## As2Ba2Be2Mn2Te5Zn2 (I-4m2), (110) slab
r²SCAN+rVV10 results
surface energy: 0.76 J/m²

## Mo6Co5Si7 (Ama2)
r2SCAN results
shear modulus: 154.3 GPa
tensile modulus: 389 GPa

## Ca2MoO4 (Pbca)
r²SCAN+U results
highest magnetic moment on any atom: 1.06 Bohr magnetons
net magnetization: 0.00 T
energy of the lowest non-ferromagnetic order relative to the ferromagnetic state: -43 meV per magnetic atom

## Fe4KN4 (I4/m), (100) slab
r2SCAN results
surface energy: 0.89 J/m²

## F8InTa (Fmm2)
r²SCAN+rVV10 results
density ρ: 6.08 g/cc
energy relative to competing phases: -7 meV atom⁻¹
cohesive energy: 5.04 eV/atom

## ordered Sn0.8Si0.2 (P-6m2)
r2SCAN results
formation energy: 0.12 eV/atom

## GeNbO5Sb (P21/c)
r²SCAN+rVV10 results
magnetic moment: 0.00 μB/atom

## LiCo2O4 (C2/c)
r²SCAN+U results
density ρ: 4.96 g/cc
energy relative to competing phases: 7 meV atom⁻¹

## GeMoO4 (I41md)
r²SCAN+U results
volume per atom: 10.4 Å3/atom

## Mn2Ni2GaAs (P21/m), (101) surface
r2SCAN results
workfunction: 4.36 eV

## Ag2MnS8V3 (P213)
r²SCAN+rVV10 results
volume per atom: 18.5 Å3/atom

## Co5Ge (Cmmm)
r²SCAN+DMFT at 600 K with a fixed double counting results
magnetic-ion PDOS normalized to the total DOS at the poorer DMFT gap edge (0 when the gap is absent or determined by a wide band): 0.00 %

## AgAl2LiS4 (Pc)
r²SCANh results
magnetic moment: 0.00 μB/atom

## Hf4Ta3 (P6/mmm), (10-12) slab
r2SCAN results
workfunction: 3.90 eV

## CMn7 (P-1)
r2SCAN results
highest magnetic moment on any atom: 3.75 Bohr magnetons
net magnetization: 0.00 T
modulus of the electron spin polarization P(EF): 0.00 %
energy of the lowest non-ferromagnetic order relative to the ferromagnetic state: -170 meV per magnetic atom

## AlGa2Ho4Si2 (C2/m)
r2SCAN results
volume per atom: 21.4 Å3/atom

## CrNi2O6Os (R-3)
r²SCAN+U results
magnetic moment: 0.40 μB/atom

## BeGa2SiP4 (I-4)
r²SCAN+rVV10 results
density ρ: 3.42 g/cc
cohesive energy: 4.10 eV/atom

## Y2MnNi2Ge5 (Ibam)
r2SCAN results
compression modulus: 100 GPa

## FSe2Y (P21/c)
r²SCAN+rVV10 results
formation energy: -2.15 eV/atom

## Mg5VO6 (P-3m1)
r2SCAN results
volume per atom: 9.4 Å3/atom

## AlMg3N4Sc (Pna21)
r2SCAN results
volume per atom: 12.4 Å3/atom

## BaCu2Ni2F12 (Pn-3), (100) surface
r²SCAN+U results
workfunction: 7.54 eV

## W3Ru3Cd (P4/nmm)
r2SCAN results
volume per atom: 15.8 Å3/atom

## LiO6RuTiZn (R3)
r²SCAN+U results
formation energy: -2.08 eV/atom

## BiNb6Sb (Pm-3), (111) slab
r2SCAN results
workfunction: 3.83 eV

## MnAl3Ge (P21)
r2SCAN results
volume per atom: 15.0 Å3/atom

## MnNiO5Pt (P-1)
r²SCAN+U results
magnetic moment: 0.00 μB/atom

## O7RuTeTi (P21/c)
r²SCAN+rVV10 results
density ρ: 6.00 g/cc
energy relative to competing phases: 76 meV atom⁻¹
cohesive energy: 5.12 eV/atom

## KNi2O6Sr2 (P-1)
r²SCANh results
remark: the magnetic order is undecided
highest magnetic moment on any atom: 0.85 Bohr magnetons
net magnetization: 0.08 T
energy of the lowest non-ferromagnetic order relative to the ferromagnetic state: -1 meV per magnetic atom

## As4Ba3Mo2 (C2/c)
r2SCAN results
magnetic moment: 0.00 μB/atom

## Mg6O9Ti2 (C2/m)
r²SCAN+U results
volume per atom: 9.8 Å3/atom